{"compound": "amorphous hydrogenated silicon with 10 at.% hydrogen content (simulated as H12Si108)", "system": "reaction Si-Si + H2 → Si-H + H-Si of one molecule with one Si-Si bond, at one 2.36 Å bond picked as typical, with the attacked Si bonded to 4 Si, and the leaving Si to 4 Si at angles of 88°, 102° and 111° to the bond", "method": "transition-state theory on r2SCAN+rVV10", "remark": "not checked against measurements; a learned potential made the glass; other bonds change too; some cells of the glass have a lower form; may be several orders of magnitude too high; no tunnelling or back reaction", "log10 of the number of reactions per bond per second at 25 °C when equilibrated with the gas at 1 bar": -26.3}
{"compound": "hydrogenated amorphous silicon nitride (SiN:H) with 20% H (modelled as Si44N62H26)", "system": "reaction Si-N + H2O → Si-OH + H-N of one molecule with one Si-N bond, at one 1.8 Å bond picked as typical, with the attacked Si bonded to 4 N, and the leaving N to 3 Si at angles of 113° and 140° to the bond", "method": "transition-state theory on r2SCAN+rVV10", "remark": "not checked against measurements; the glass is a bond-switching model; the attacked bond doesn't fully break; includes a lasting rearrangement of the glass; no tunnelling or back reaction", "log10 of the number of reactions per bond per second at 400 °C when equilibrated with the gas at 1 bar": -9.3, "log10 of the number of reactions per bond per second at 900 °C when equilibrated with the gas at 1 bar": -3.1}
{"compound": "glassy Zn2SiO4", "system": "reaction Si-O + HF → Si-F + H-O of one molecule with one Si-O bond, at one 1.6 Å bond picked for a low transition state, with the attacked Si bonded to 4 O, and the leaving O to 1 Si and 1 Zn at an angle of 109° to the bond", "method": "transition-state theory on r2SCAN+rVV10", "remark": "not checked against measurements; a learned potential made the glass; other bonds change too; the search is unsure in glasses with a metal; rough, as the saddle's unstable mode wasn't resolved; a higher saddle may lie on the way; no tunnelling or back reaction", "log10 of the number of reactions per bond per second at 400 °C when equilibrated with the gas at 1 bar": 8.1, "log10 of the number of reactions per bond per second at 900 °C when equilibrated with the gas at 1 bar": 7.5}
{"compound": "amorphous MgSiO3", "system": "reaction Mg-O + H2O → Mg-OH + H-O of one molecule with one Mg-O bond, at one 1.91 Å bond picked for a low transition state, with the attacked Mg bonded to 5 O, and the leaving O to 1 Si and 2 Mg at angles of 88° and 170° to the bond", "method": "transition-state theory on r2SCAN+rVV10", "remark": "not checked against measurements; a learned potential made the glass; other bonds change too; the search is unsure in glasses with a metal; the attacked bond doesn't fully break; no tunnelling or back reaction", "log10 of the number of reactions per bond per second at 400 °C when equilibrated with the gas at 1 bar": 9.0, "log10 of the number of reactions per bond per second at 900 °C when equilibrated with the gas at 1 bar": 8.5}